Calculated properties

formula & symmetry & theory & bulk elastic modulus [GPa] \\
\hline
Mg2AsH & R-3m & PET-MAD-S 1.6+D3(BJ) (machine-learned potential) & 45 \\